Computed values

compound  space group  case  functional  remark  result
MnP-type iridium monosilicide  Pnma  -  DFT (r2SCAN)  -  density of states N(E) averaged over approximately EF ± 0.2 eV 0.341 states/eV per atom
TaNbS2Se2  -  atomically thin sheet  DFT-PBE  -  density of states N(E) averaged over approximately EF ± 0.2 eV 0.514 states/eV per atom
C15 TaCo2  Fd-3m  -  DFT-PBE  -  density of states N(E) averaged over approximately EF ± 0.2 eV 1.417 states/eV per atom; spin polarization near the Fermi level -23.95 %; largest atomic spin magnetic moment 0.373 μB
Cu6SnGe  Pmm2  -  DFT (r2SCAN)  -  density of states N(E) averaged over approximately EF ± 0.2 eV 0.244 states/eV per atom
Ir2Ni2SiGe3  Pm  at 16 GPa  DFT-PBEsol  doubtful: the k-mesh, or the interpolation on it, may be too coarse  density of states N(E) averaged over approximately EF ± 0.2 eV 0.347 states/eV per atom
Pt2NiCuAl4  Amm2  +3% shear strain between [001] and [010]  DFT-PBE  -  density of states N(E) averaged over approximately EF ± 0.2 eV 0.288 states/eV per atom; energy relative to the unstrained structure 3.474 meV/atom; τ_shear 2.648 GPa
GeSi4C4Sn  P3m1  -  DFT (r2SCAN)  -  density of states N(E) averaged over approximately EF ± 0.2 eV 0.121 states/eV per atom
Nb2CAs MAX phase  -  -1.2% biaxial strain in the (0001) plane  DFT (r2SCAN)  -  density of states N(E) averaged over approximately EF ± 0.2 eV 0.352 states/eV per atom; energy relative to the unstrained structure 4.669 meV/atom; mean in-plane stress (negative in compression) -4.061 GPa
BGaAlSb3  P3m1  -  PBE+D3(BJ)  -  density of states N(E) averaged over approximately EF ± 0.2 eV 0.039 states/eV per atom
Nb2Ru3Co3  P-4m2  -  DFT (LDA)  -  density of states N(E) averaged over approximately EF ± 0.2 eV 1.074 states/eV per atom
MnCoPt3Pd3  P-4m2  on the lattice of MnCoPt3Ni3  DFT-PBE  -  density of states N(E) averaged over approximately EF ± 0.2 eV 1.107 states/eV per atom; spin polarization near the Fermi level -21.76 %; largest atomic spin magnetic moment 3.556 μB
SnSi3C2Ge2  P3m1  -  r2SCAN+SOC  -  density of states N(E) averaged over approximately EF ± 0.2 eV 0.185 states/eV per atom
cubic Laves phase LuAl2  Fd-3m  -  SCAN  -  density of states N(E) averaged over approximately EF ± 0.2 eV 0.549 states/eV per atom
Ni2AuSn  Fm-3m  -  DFT (r2SCAN)  -  density of states N(E) averaged over approximately EF ± 0.2 eV 0.499 states/eV per atom; average vF 7.112 10⁵ m/s
B2 YZn  -  -1% biaxial strain in the (111) plane  DFT (r2SCAN)  -  density of states N(E) averaged over approximately EF ± 0.2 eV 0.922 states/eV per atom; average vF 3.714 10⁵ m/s; energy relative to the unstrained structure 2.090 meV/atom; mean in-plane stress (negative in compression) -1.524 GPa
TaNbV  Imma  -0.75% biaxial strain in the (001) plane  DFT-PBE  doubtful: the average over energy may be far from the value at the Fermi level itself, and can even change the other way  density of states N(E) averaged over approximately EF ± 0.2 eV 0.989 states/eV per atom